Simulation summary

Y4CoIr (space group C2/c) | r2SCAN | electric field gradient Vzz at Co: -1.48 ×10²¹ V/m² | ηQ(Co): 0.24 | Co quadrupolar coupling magnitude: 15.0 MHz | highest zero-field quadrupole resonance frequency of the Co nuclei: 3.19 MHz
Yb2TcH6 (space group Fm-3m) | r2SCAN | electric field gradient Vzz at Tc: -0.12 ×10²¹ V/m² | ηQ(Tc): 0.39 | Tc quadrupolar coupling magnitude: 0.382 MHz | highest zero-field quadrupole resonance frequency of the Tc nuclei: 0.063 MHz | electric field gradient Vzz at H: 0.76 ×10²¹ V/m² | ηQ(H): 0.00